Computed values

The (111) surface plane of YbCd in Pm3̄m, cubic (outermost layer Yb, subsurface Cd and, on the other side, outermost layer Cd, subsurface Yb) was studied in DFT-r2SCAN, where its mean surface energy equals 0.93 J/m² and its mean tensile surface stress averaged over directions equals 0.3 N/m.
The (010) surface of Cs2MnV2O6Br2 in Cmm2 (ending in MnBr2 over O and, on the other side, ending in O over Cs) was studied in r²SCAN+U, where its mean surface energy equals 0.33 J/m², its filled surface states above valence top equals 0.15 eV and its mean tensile surface stress averaged over directions equals 0.2 N/m.
Within DFT-r2SCAN, the (112) surface plane of Sr₂Mn₃Bi₂O₂ in I4/mmm, tetragonal (outermost layer a half layer of Mn, subsurface Sr, pattern: 2 of 2 that end so) is found to have a mean surface energy of 0.83 J/m² and a mean tensile surface stress averaged over directions of 1.0 N/m.
The (110) surface plane of La₂Ir₃Ge₅ in Ibam, orthorhombic (outermost layer Ge, subsurface 2 Ir and, on the other side, outermost layer La, subsurface 2 Ge) was studied in DFT-r2SCAN, where its mean surface energy equals 1.35 J/m² and its mean tensile surface stress averaged over directions equals 1.0 N/m.
The (110) surface plane of Fe₃Co in P4/mmm, tetragonal (outermost layer FeCo, subsurface 2 Fe and, on the other side, outermost layer 2 Fe, subsurface FeCo) was studied in DFT-r2SCAN, where its mean surface energy equals 2.79 J/m² and its mean tensile surface stress averaged over directions equals 1.9 N/m.
Within DFT-r2SCAN, the (110) surface of Er2Ru3Ge5 in Ibam (ending in Ge over 2 Ru and, on the other side, ending in Er over 2 Ge) is found to have a mean surface energy of 1.67 J/m² and a mean tensile surface stress averaged over directions of 2.4 N/m.
The (001) surface plane of ThPt₂Ge₂ in P4/nmm, tetragonal (outermost layer Pt, subsurface 2 Ge and, on the other side, outermost layer Th, subsurface Ge) was studied in DFT-r2SCAN, where its mean surface energy equals 1.74 J/m² and its mean tensile surface stress averaged over directions equals 0.3 N/m.
Within DFT-r2SCAN, the (110) surface plane of Ga₃AlN₄ in P4̄3m, cubic (outermost layer Ga₂N₂, subsurface GaAlN₂ and, on the other side, outermost layer GaAlN₂, subsurface Ga₂N₂) is found to have a mean surface energy of 2.15 J/m², a filled surface states above valence top of 0.23 eV, an empty surface states below conduction bottom of 0.18 eV and a mean tensile surface stress averaged over directions of -0.7 N/m.
Within DFT-r2SCAN, the (101) surface of Sc6Ga2CO in P4/mmm (ending in ScGa over Sc2C and, on the other side, ending in Sc2O over ScGa) is found to have a mean surface energy of 1.67 J/m² and a mean tensile surface stress averaged over directions of 1.3 N/m.
The (001) surface plane of Cu₅Sn₂S₇ in C2, monoclinic (outermost layer a half layer of Cu, subsurface S) was studied in DFT-r2SCAN, where its mean surface energy equals 0.52 J/m² and its mean tensile surface stress averaged over directions equals -0.1 N/m.
The (110) surface plane of GaTi₈N₄ in I4/m, tetragonal (outermost layer Ga, subsurface Ti and, on the other side, outermost layer Ti, subsurface N, Ti and Ti) was studied in DFT-r2SCAN, where its mean surface energy equals 2.21 J/m² and its mean tensile surface stress averaged over directions equals 1.7 N/m.
Within DFT-r2SCAN, the (110) surface plane of Pt₅Ga₃ in Cmmm, orthorhombic (outermost layer Pt, subsurface PtGa and, on the other side, outermost layer Ga, subsurface 2 Pt) is found to have a mean surface energy of 1.33 J/m² and a mean tensile surface stress averaged over directions of 0.9 N/m.
Within DFT-r2SCAN, the (101̄1) surface plane of TiNbC in P3m1, trigonal (outermost layer Nb, subsurface C and, on the other side, outermost layer Ti, subsurface C) is found to have a mean surface energy of 2.13 J/m² and a mean tensile surface stress averaged over directions of 1.6 N/m.
Within DFT-r2SCAN, the (100) surface plane of La₅Ru₃Al₂ in I2₁3, cubic (outermost layer La, subsurface La₂Ru₂ and, on the other side, outermost layer 2 La, subsurface Ru) is found to have a mean surface energy of 1.12 J/m² and a mean tensile surface stress averaged over directions of 0.6 N/m.
The (110) surface plane of Ba₄CaB₃N₆ in Im3̄m, cubic (outermost layer Ba₂CaBN₂, subsurface 2 N and, on the other side, outermost layer 2 N, subsurface Ba₂B₂) was studied in DFT-r2SCAN, where its mean surface energy equals 0.44 J/m² and its mean tensile surface stress averaged over directions equals 0.2 N/m.
The (1-11) surface of CaLaFeSbO6 in P1 (ending in O over FeSb and, on the other side, ending in O over O and La) was studied in r²SCAN+U, where its mean surface energy equals 1.08 J/m², its filled surface states above valence top equals 0.27 eV, its empty surface states below conduction bottom equals 0.99 eV and its mean tensile surface stress averaged over directions equals 0.8 N/m.